## NaCl-type MgTe
hybrid DFT (HSE06) results
net magnetic moment μ: 0.0 Bohr magnetons per atom

## strontium silver telluride (Sr₅Ag₆Te₂) in R3̄m
DFT (PBE) results
net magnetic moment μ: 0.0 Bohr magnetons per atom

## CeNbO4 in C2/c
DFT (r2SCAN) results
remark: the magnetic order is undecided
net magnetic moment μ: 0.2 Bohr magnetons per atom

## Cs2PbGeI6 in R-3
r2SCAN+rVV10 results
net magnetic moment μ: 0.0 Bohr magnetons per atom